Calculated properties

## Ag2CuIn (P3m1)
MACE-MPA-0 (machine-learned potential) results
lowest optical phonon at the zone centre (negative if imaginary): 52.27 cm⁻¹